First-principles data

| compound | space group | theory | result |
|---|---|---|---|
| cubic WMnRuGa | F-43m | r2SCAN meta-GGA | unscreened intraband plasma energy 2.40 eV; lowest plasmon frequency 22.94 eV; total solar absorptance of an opaque surface 42 %; daylight transmission at 10 nm thickness 7 %; average interband dielectric loss factor ε″ over the 800–2500 nm band 7.3 |
| orthorhombic CaU₃P₄ | Cmmm | r2SCAN meta-GGA | unscreened intraband plasma energy 2.25 eV; minimum unscreened plasma energy over polarizations 2.12 eV; lowest plasmon frequency 16.71 eV; total solar absorptance of an opaque surface 63 %; daylight transmission at 10 nm thickness 45 %; hyperbolic spectral bandwidth Δ(ħω) 0.00 eV |